Simulation summary

Bi₂Sb in C2/m, +2% [001] uniaxial strain / PBEsol / a-axis lattice constant: 7.927 angstrom / b: 4.439 angstrom / cell parameter along the c axis: 11.24 angstrom / D_calc: 9.072 g cm⁻³ / average nearest-neighbor distance: 3.007 angstrom / minimum distance from Sb to its nearest neighbors: 2.988 angstrom [observed: unstrained Bi2Sb (R-3m): density 8.886 g/cm³ (287.15 K, specific gravity of Bi-Sb alloy)]
Cs6CuAgO2 in P-6m2, -1% biaxial strain in the (0001) plane / r2SCAN / a-axis lattice constant: 7.961 angstrom / cell parameter along the c axis: 7.193 angstrom / D_calc: 4.210 g cm⁻³ / average nearest-neighbor distance: 3.055 angstrom / minimum distance from O to its nearest neighbors: 2.823 angstrom / longest O bond length in the first coordination shell: 2.823 angstrom
GeHf₂O₆ in C222, under 2 GPa / PBEsol / a-axis lattice constant: 5.933 angstrom / b: 9.954 angstrom / cell parameter along the c axis: 6.448 angstrom / D_calc: 4.584 g cm⁻³ / average nearest-neighbor distance: 1.816 angstrom / minimum distance from O to its nearest neighbors: 1.733 angstrom
Ga₂Sc₅N₇ in R3̄m, +1% biaxial strain parallel to (0001) / PBE / a-axis lattice constant: 3.198 angstrom / cell parameter along the c axis: 53.12 angstrom / D_calc: 4.896 g cm⁻³ / average nearest-neighbor distance: 2.229 angstrom / minimum distance from N to its nearest neighbors: 2.199 angstrom / longest N bond length in the first coordination shell: 2.263 angstrom
Sr3HfRuO7 in I4mm / PBE / a-axis lattice constant: 4.052 angstrom / cell parameter along the c axis: 20.80 angstrom / D_calc: 6.363 g cm⁻³ / average nearest-neighbor distance: 2.160 angstrom
Ru3Ir in Pmm2 / PBEsol / a-axis lattice constant: 2.699 angstrom / b: 4.271 angstrom / cell parameter along the c axis: 4.679 angstrom / D_calc: 15.25 g cm⁻³ / average nearest-neighbor distance: 2.642 angstrom
Mo4S3Se4Te in Cm, -1.6% uniaxial strain along [010] / r2SCAN+D3(BJ) / a-axis lattice constant: 26.61 angstrom / b: 3.226 angstrom / cell parameter along the c axis: 5.693 angstrom / D_calc: 6.423 g cm⁻³ / average nearest-neighbor distance: 2.465 angstrom / minimum distance from Se to its nearest neighbors: 2.512 angstrom
Sr2ZrHfO6 in Amm2, started as Amm2 / PBEsol / a-axis lattice constant: 8.225 angstrom / b: 5.812 angstrom / cell parameter along the c axis: 5.863 angstrom / D_calc: 6.410 g cm⁻³ / average nearest-neighbor distance: 2.152 angstrom / d_min(Zr–any atom): 2.025 angstrom